| Crystal | Space group | System | Theory | Remark | Result | experiment |
|---|---|---|---|---|---|---|
| 2H-silicon carbide | - | -1.5% uniaxial deformation along [11-20] | DFT (PBEsol) | - | m_h* (harmonic average over directions) 0.695 m₀; elastic strain energy 3.578 meV per atom; applied uniaxial stress (σ > 0 for tension) -7.399 GPa | unstrained SiC (6H, P63mc): hole mass = 1 m_e |
| Mg2SnSiO6 | R3, rhombohedral | - | DFT (PBE) | - | m_h* (harmonic average over directions) 2.186 m₀ | - |
| Sr2ScNbO6 | P4/mmm | - | DFT (PBE) | doubtful | m_h* (harmonic average over directions) 1.443 m₀ | - |
| elpasolite Cs2LiLaI6 | - | - | r2SCAN meta-GGA | doubtful | m_h* (harmonic average over directions) 1.042 m₀ | - |